Computed values

crystal, space group, method, remark, result
"Pt3Re/Os(0001) (ε = −1.5%, T = 25 °C, p = 10000 Pa)", -, VASP (RPBE), counted from water less hydrogen, energy of oxygen in the adsorbed state 0.61 eV
"copper–zirconium alloy (Zr content: 0.1%, grain size: 200 nm, boundary type: Σ5(310))", -, PBE segregation energy in McLean's isotherm, -, solute concentration within the grains 0.043 at%
Tb2HfN2S2, P2/m, r2SCAN, 4f levels left out, calculated band gap 1.21 eV
"GaAs with a GaP content of 40% and beryllium doping of 10^18.7 cm⁻³, for a growth temperature of 600 °C and an anion share of 0.7", -, VASP (PBEsol), -, log₁₀ of the free-hole density n_h in cm⁻³ 18.70; chemical-potential supersaturation -0.554 eV